DFT results

## gas-phase dissociative ionization e⁻ + CH3C≡CH → CH2C≡CH + H⁺ + 2 e⁻, parent molecule: propyne
ωB97M-V//ωB97X-D3(BJ) results
thermochemical threshold at 0 K: 17.30 eV

## reaction LaI$_2$(OH)(g) + e⁻ → LaI$_2$⁺(g) + OH⁻(g) + e⁻
B2GP-PLYP-D3(BJ)//ωB97X-D3(BJ) results
remark: not checked against measurements
thermochemical threshold at 0 K: 9.49 eV

## B–Cl bond scission on electron attachment to gas-phase BCl giving B⁻ and neutral Cl
r²SCAN-D4//ωB97X-D3(BJ) results
remark: not checked against measurements
thermochemical threshold at 0 K: 4.68 eV

## gas-phase dissociative electron attachment e⁻ + Ti(OMe)4(OH2) → Ti(OMe)4⁻ + H2O
PBE0-D3(BJ)//ωB97X-D3(BJ) results
remark: not checked against measurements
thermochemical threshold at 0 K: -0.03 eV

## gas-phase dissociative electron attachment e⁻ + NiCp2 → NiCp⁻ + Cp
r²SCAN-D4//ωB97X-D3(BJ) results
remark: not checked against measurements; a ground state's spin is unsure
thermochemical threshold at 0 K: 2.90 eV

## the gas-phase dissociative ionization e⁻ + BH(OtBu) → BH + OtBu⁺ (rearranged) + 2 e⁻
B2GP-PLYP-D3(BJ)//ωB97X-D3(BJ) results
remark: not checked against measurements
thermochemical threshold at 0 K: 11.11 eV

## TeO⁻ + F dissociation channel of electron attachment to an isolated TeOF molecule
PBE0-D3(BJ)//ωB97X-D3(BJ) results
remark: not checked against measurements
thermochemical threshold at 0 K: 1.91 eV

## InF⁻ + H dissociation channel of electron attachment to an isolated InHF molecule
ωB97M-V//ωB97X-D3(BJ) results
remark: not checked against measurements
thermochemical threshold at 0 K: 0.53 eV